[r2SCAN molecular dynamics] HBr/Si(100) at a coverage of 6.8 HBr per nm² (starting from the clean p(2×2) buckled-dimer surface), recoil ejection of H from the surface, kick along the outward normal to the H atom, which has 1 H-Si bond to the surface and lies 1.61 Å below the highest atom, 1.18 nm² cell at 0 K, one trajectory after a recoil of 4.032 eV: normal kinetic energy of the H atom at 1.96 fs = 3.74 eV, normal kinetic energy of the H atom at 4.07 fs = 2.87 eV, normal kinetic energy of the H atom at 6.18 fs = 1.68 eV, normal kinetic energy of the H atom at 9.93 fs = 0.56 eV, normal kinetic energy of the H atom at 16.17 fs = 0.25 eV, normal kinetic energy of the H atom at 24.35 fs = 0.22 eV